Within rSCAN, a (010)-oriented ordered PtGe0.5Si0.5 surface (P21/m, no. 11) (7.4 Å slab) is found to have a work function Φ of 4.9 eV.
The (110) surface of chromatite (CrCaO4) (7.8 Å slab) was studied in PET-OMAD-S (machine-learned potential), where its surface energy γ equals 0.5 J m-2.
An atomically thin sheet of Sb2SeTe2 (Pm, no. 6) (3L) was studied in PBE+D3(BJ) (remark: doubtful), where its CBM depth below vacuum equals 4.7 eV.
In3Se2S (Cm, no. 8) was studied in PBE+D3 (remark: doubtful: it includes the strain energy of another functional's geometry), where its heat of formation equals -0.5 eV atom⁻¹.